First-principles data

Formula  Symmetry  System  Functional  Remark  Result  observed
W$_{2}$Mo$_{3}$Si$_{3}$(101) surface  No. 87  -  RPBE  -  adsorption energy of O by RPBE -1.27 eV  -
Ag$_{2}$BiCl$_{2}$F$_{3}$  No. 2  -  HSE06 hybrid DFT  -  calculated least direct gap 3.30 eV; calculated band gap with spin-orbit coupling 3.17 eV; density 4.80 g/cm³; energy above competing phases 32 meV/atom  -
lutetium(III) telluride (Lu$_{2}$Te$_{3}$)  No. 166  (0001)-oriented surface  r2SCAN meta-GGA  -  ionization potential 5.99 eV  -
Bi$_{25}$RuO$_{40}$  No. 146  -  HSE06 hybrid DFT  -  calculated band gap 2.52 eV  -
La$_{2}$NS(10$\bar{1}$4) surface  No. 166  -  r2SCAN meta-GGA  -  surface energy 0.67 J/m2  -
V$_{3}$Ni$_{10}$Cu$_{5}$Pb$_{2}$  No. 25  -  r2SCAN meta-GGA  the magnetic order is undecided  largest atomic moment 0.50 μB; magnetisation 0.00 T; size of the spin polarisation at Fermi level 0.00 %; lead of parallel spins over the best other order -4 meV per magnetic atom  -
cubic K$_{2}$Sn$_{2}$O$_{3}$  -  -  r2SCAN meta-GGA  -  density 4.13 g/cm³; energy above competing phases -54 meV/atom; cohesive energy 3.98 eV/atom  K2Sn2O3 (rhombohedral, R-3m): density = 3.98 g/cm³
Zn$_{3}$Ta$_{2}$O$_{8}$  No. 15  -  a fit to the RPA's screening (on r2SCAN's bands)  -  inverse range of the screening 1.39 Å⁻¹  -
Ga$_{3}$Ge  No. 225  -  r2SCAN+rVV10  -  density 6.48 g/cm³; energy above competing phases 252 meV/atom; cohesive energy 3.04 eV/atom; states at Fermi level 0.42 per eV per atom  -
MgCdZn$_{2}$Te$_{4}$  No. 121  -  HSEsol  -  magnetic moment 0.00 μB/atom  -
BeNiAl$_{4}$O$_{8}$(010) surface  No. 36  -  r2SCAN+U  -  ionization potential 6.28 eV  -
Na3SbTe3  P213  -  HSE06 hybrid DFT  -  calculated least direct gap 2.13 eV  -
CuMg2AlS4  Pmn21  -  HSE06 hybrid DFT  -  calculated band gap 3.56 eV  -
Rb3InSb2  Ibam  -  r2SCAN meta-GGA  -  density 3.87 g/cm³; energy above competing phases -15 meV/atom; cohesive energy 2.20 eV/atom  -
Ba$_{7}$Ta$_{8}$O$_{24}$  No. 164  -  r2SCAN meta-GGA  -  volume 14.1 Å³/atom  -
copper chromate (CuCrO$_{4}$)  No. 62  -  HSE06 hybrid DFT  -  calculated least direct gap 2.98 eV  -